Calculated properties

r2SCAN+rVV10 on rev-vdW-DF2 geometries gives an ordered monolayer of the thiol C2H6S (R-SH → RS* + ½ H2, R = ethyl) on pristine Pt(111) (remark: this kind of calculation missed its lab check) an energetically most favorable coverage on a per-molecule basis (out of 3.75, 4.28 and 5) of 3.75 molecules/nm².

r2SCAN on HSE06 geometries gives Al on Ge's site next to S on Ge's site in diamond-cubic Ge (space group Fd-3m) (at the measured lattice, charge 0, spin 1/2, about C3v symmetry, nucleus: Ge with 3 Ge at 2.45 to 2.46 Å and 1 S at 2.51 Å, with the most spin, mean of 3 alike) (remark: the cell is far too small for this state; sensitive to the k-mesh) a net spin within the atom's Voronoi cell of 0.124 electrons.

transition-state theory on HSE06-D3(BJ)//r2SCAN+rVV10 with a ωB97M-V cluster correction gives the reaction O-InMe2* + MeNH2 → O-InMe(NHMe)* + CH4 (co-reactant's ligand exchange; following O-H* + InMe3 → O-InMe2* + CH4; the grafted In is bonded to one O and one OH of the surface) on (101) surface of α-cristobalite SiO$_2$ with 4.9 Q³ silanols per nm² (cell area 1.63 nm²) (remark: r2SCAN+rVV10 missed its lab check on barriers) a base-10 logarithm of the forward reaction rate constant (s⁻¹) from the adsorbed complex at 100 °C of -4.1, a base-10 logarithm of the forward reaction rate constant (s⁻¹) from the adsorbed complex at 200 °C of -0.6, a base-10 logarithm of the forward reaction rate constant (s⁻¹) from the adsorbed complex at 300 °C of 1.7 and a base-10 logarithm of the forward reaction rate constant (s⁻¹) from the adsorbed complex at 400 °C of 3.3.

HSE06 gives interstitial H near the interface of amorphous ZrO2 on amorphous Al2O3 (4.2 Å into the amorphous ZrO2 from interface 2, bonded to 1 O at charge +1, bonded to 2 Zr at charge -2) (remark: one site in one model) a total spin moment in charge state +1 of 0.00 μB, a d$_{min}$ of the H atom (bond to O, q = +1) of 0.967 angstrom and a net atomic charge on the H atom from IAO population analysis, charge state +1 of 0.38 e.